First-principles data

formula & symmetry & system & method & remark & surface energy [J m⁻²] \\
\hline
trigonal SrMgPt$_{2}$Si$_{2}$(11$\bar{2}$0) slab & P$\bar{3}$m1 & 8.5-Å-thick slab & r2SCAN+D3(BJ)-ATM+SOC & doubtful: it includes the strain energy of another functional's geometry & 1.27 \\
CoTi2Ge2 & P4/mbm & (100) surface, 6.1 Å film & PET-OMat-S (machine-learned potential) & - & 1.52 \\
orthorhombic BaCrO$_{4}$(001) slab & Cmcm & 4.0-Å-thick slab & PET-MAD-S 1.6 (machine-learned potential) & - & 0.33 \\
Zr5C4N & Immm & (010) surface, 4.6 Å film & r2SCAN+SOC & doubtful: it includes the strain energy of another functional's geometry & 1.78 \\
Au3Ag2In & P2/m & (001) surface, 6.4 Å film & DFT (r2SCAN) & - & 0.78 \\
rhombohedral BaVF$_{6}$(11$\bar{2}$0) slab & R$\bar{3}$ & 7.4-Å-thick slab & hybrid DFT (HSE06) & - & 0.14 \\
BeZnTe2 & P3m1 & (11-20) surface, 10.3 Å film & MACE-MPA-0 (machine-learned potential) & - & 0.19 \\
orthorhombic Mg$_{2}$Cd$_{2}$ZnS$_{5}$(100) slab & Imm2 & 8.0-Å-thick slab & DFT (r2SCAN) & - & 0.55 \\
tetragonal Ti$_{5}$Pd(110) slab & P4/mmm & 4.1-Å-thick slab & hybrid DFT (HSE06) & doubtful: it includes the strain energy of another functional's geometry & 1.75 \\
rhombohedral SrIrNiZn(11$\bar{2}$0) slab & R3m & 8.4-Å-thick slab & hybrid DFT (HSE06) & doubtful: it includes the strain energy of another functional's geometry & 1.31 \\
trigonal ScPbIO$_{6}$(11$\bar{2}$0) slab & P312 & 10.7-Å-thick slab & hybrid DFT (HSE06) & doubtful: it includes the strain energy of another functional's geometry & 0.98 \\
tetragonal Hf$_{5}$Zn(110) slab & P4/mmm & 8.9-Å-thick slab & HSE03 & doubtful: it includes the strain energy of another functional's geometry & 1.75 \\
Co4Pd & R-3m & (10-11) surface, 6.6 Å film & DFT (r2SCAN) & - & 2.17 \\
orthorhombic Rb$_{2}$LiVS$_{4}$(010) slab & Fddd & 16.3-Å-thick slab & DFT (LDA) & doubtful: it includes the strain energy of another functional's geometry & 0.29 \\
Ag2GeSSe2 & Cmc21 & (100) surface, 18.2 Å film & DFT (LDA) & doubtful: it includes the strain energy of another functional's geometry & 0.20 \\
orthorhombic SrCaAuN(001) slab & Cmcm & 9.8-Å-thick slab & PET-OMAD-S+D3(BJ) (machine-learned potential) & - & 0.98 \\